First-principles data

At the BLYP level, monoclinic Cu3AgCd2Si2Se8 (space group C2, No. 5) shows a calculated E_gap of 0.00 eV.

According to DFT-HSE06, monoclinic Pd3Cu7 (space group C2/m, No. 12) has a ΔEf of -0.17 eV atom⁻¹.

According to WC, orthorhombic Ag2AsOF5 (space group Imm2, No. 44) has a me* of 0.54 mₑ.

According to r2SCAN+D3(BJ), As4SO7 (space group P-1) has a ΔEf of -1.10 eV atom⁻¹.